Calculations on orthorhombic In5P3S3 [Pmm2, #25] with HSE06 yield a computed VBM–CBM gap of 1.73 eV.

With PBE0, we obtain for InAsO3 [Pnma] a computed VBM–CBM gap of 4.05 eV.

With HSE06, we obtain for tetragonal CuHg2AlTe4 [I-42m, #121] a computed VBM–CBM gap of 0.96 eV.

Calculations on Ca2ZnAsN [Imma] with HSE06 yield a computed VBM–CBM gap of 0.00 eV.

Calculations on trigonal SrGeTeO6 [P312, #149] with an optimally tuned hybrid with spin-orbit coupling yield a computed VBM–CBM gap of 6.32 eV.

With HSE06, we obtain for monoclinic Na2Al2(PO4)2(SO4) [Cc, #9] a computed VBM–CBM gap of 7.30 eV.

With DD-r²SCANH with spin-orbit coupling, we obtain for cubic In4AsP3 [P-43m, #215] a computed VBM–CBM gap of 1.20 eV.

With r²SCAN, we obtain for orthorhombic Ti2VO4 [Imma, #74] a computed VBM–CBM gap of 0.00 eV.

With HSE06, we obtain for rocksalt RbBr [Fm-3m, #225] a computed VBM–CBM gap of 5.44 eV. In the lab, it shows a band gap of 7.7 eV (single crystal).

With r²SCAN, we obtain for CdSnAsP [I212121] a computed VBM–CBM gap of 0.35 eV.

Calculations on AgHg2InSe4 [Cm] with HSE06 yield a computed VBM–CBM gap of 0.20 eV.

Calculations on monoclinic Na2TiNbSi2O8(PO4) [Cc, #9] with PBE0 yield a computed VBM–CBM gap of 5.44 eV.